Simulation summary

At the r2SCAN+rVV10 level, CoK₅O₂S in P4/mmm shows a magnetic moment of 0.00 μB per atom.
According to DFT (PBE), CaCuF₄ in I4/mcm has a magnetic moment of 0.00 μB per atom.
According to r2SCAN+rVV10, AsKMg₄P₂ in R3̄m has a magnetic moment of 0.00 μB per atom.
At the DFT (r2SCAN) level, Se₁₁Y₆ in Pm shows a magnetic moment of 0.00 μB per atom.
At the hybrid DFT (HSE06) level, CsI₂Rb in R3̄m shows a magnetic moment of 0.00 μB per atom.
According to DFT (r2SCAN), AsP₃U₃ in R3c has a magnetic moment of 0.86 μB per atom.
At the DFT (r2SCAN) level, ClO₃RbU in P2₁/m shows a magnetic moment of 0.00 μB per atom.
At the DFT (r2SCAN) level, Al₂FeHf₆ in P6̄2m shows a magnetic moment of 0.00 μB per atom.
According to r2SCAN+U, CsMnCl4 in P21/c has a magnetic moment of 0.00 μB per atom.
According to DFT (r2SCAN), Cr₂Eu₃O₇ in I4/mmm has a magnetic moment of 0.00 μB per atom.
According to DFT (r2SCAN), half-Heusler NiSnTi in F4̄3m has a magnetic moment of 0.00 μB per atom.
According to DFT (r2SCAN), Eu3In2C2 in I4/mmm has a magnetic moment of 3.16 μB per atom.